r2SCAN meta-GGA gives the interface between Au3Ca and a-ZrO2 (remark: a learned potential made the glass; this method failed a lab check: effective work function on HfO₂) an effective gate work function φ_m,eff of 3.83 eV.
r2SCAN meta-GGA gives the interface between Sb3Co and a-HfSiO4 (remark: a learned potential made the glass; this method failed a lab check: effective work function on HfO₂) an effective gate work function φ_m,eff of 4.65 eV.
r2SCAN meta-GGA predicts that the interface between Ir3Si and a-Al2O3 (remark: a learned potential made the glass; this method failed a lab check: effective work function on HfO₂) has an effective gate work function φ_m,eff of 4.85 eV.
r2SCAN meta-GGA gives MgNi on amorphous ZrO2 (remark: a learned potential made the glass; this method failed a lab check: effective work function on HfO₂) an effective gate work function φ_m,eff of 3.61 eV.